[r²SCAN+rVV10] m-HfO2 (-101) slab in vacuum (P21/c, 8 cation layers), after adsorption of 3 NH3 per 35 Å² on each of the two surfaces (remark: not checked against measurements): mean QTAIM charge of the cations in cation plane 1 from the surface (top and bottom averaged) = 2.62 e, mean QTAIM charge of the cations in cation plane 2 from the surface (top and bottom averaged) = 2.66 e, mean QTAIM charge of the cations in cation plane 3 from the surface (top and bottom averaged) = 2.65 e, mean QTAIM charge of the cations in cation plane 4 from the surface (top and bottom averaged) = 2.65 e